Simulation summary

| Compound | System | Theory | Remark | C_Q (e²qQ/h) of ¹⁷O [MHz] |
|---|---|---|---|---|
| low-density a-InGaZnO4 (ρ = 5.24 g/cm³) | O atom (bonded to 1 Ga and 2 Zn; 3.55 Å from the defect) at interstitial H (charge +1; as a hydroxyl; nearest metals Ga at 2.3 Å, Zn at 2.6 Å, In at 2.6 Å, Zn at 3.1 Å and Zn at 3.4 Å) | LAK on r²SCAN geometries | such values missed their lab check; a learned potential made the glass | 4.68 |